Simulation summary

crystal, space group, case, method, remark, ΔEf [eV atom⁻¹]
CuInSi, I4mm, -, LDA, -, 0.25
CdTe3Zn2, Cm, "39% unlike-species pairs, Cm ordering", PBE+D3(BJ), doubtful: it includes the strain energy of another functional's geometry, -0.34
Ba2CrO5Rh, Fmmm, -, PBE+U, -, -2.17
Fe2NiRu, R-3m, -, SevenNet-0 (machine-learned potential), -, 0.06
Rb2MnSe2O6, R-3m, -, PBE+U, -, -1.76
AuInSn3, Cc, -, revPBE, -, -0.03
ordered Hf0.5Zr0.5O2, Pban, -, RPBE, -, -3.29
ScY2AlO6, P-6m2, -, MACE-MPA-0 (machine-learned potential), -, -3.52
ordered BiTe0.5Se0.5, P3m1, -, LDA, doubtful: it includes the strain energy of another functional's geometry, -0.20
NiSiV, F-43m, -, MACE-MPA-0 (machine-learned potential), -, -0.33
ordered W0.5Mo0.5Se2, -, nanosheet, rSCAN, doubtful: it includes the strain energy of another functional's geometry, -0.67
NiPtSi2Ta2, P21/m, -, PBEsol, -, -0.77